DFT results

Crystal	System	Functional	Distance from the Ir atom to its nearest neighbour, As (charge -2) [Å]	Displacement of the Ir atom from the lattice site (charge -2) [Å]	Distance from the Ir atom to its nearest neighbour, As (charge -3) [Å]	Displacement of the Ir atom from the lattice site (charge -3) [Å]
alpha-diarsenic triselenide	Ir_As center, on the 4e site with 3 Se neighbours at a mean 2.43 Å	HSE06 hybrid DFT	2.43	1.29	2.39	1.31